First-principles data

According to DFT (r2SCAN), PtIr2Si2 in P-3m1 has a lowest ω$_{opt}$(Γ) (< 0 if imaginary) of 129.2 cm^-1. At the PET-OMat-S (machine-learned potential) level, MgHg3S3Te in P3m1 shows a lowest ω$_{opt}$(Γ) (< 0 if imaginary) of 13.24 cm^-1. According to rVV10, B$_3$N$_2$As in R32, no. 155 has a lowest ω$_{opt}$(Γ) (< 0 if imaginary) of 19.89 cm^-1. At the DFT (PBEsol) level, Hg2Zn5O7 in I-4m2 shows a lowest ω$_{opt}$(Γ) (< 0 if imaginary) of -33.01 cm^-1.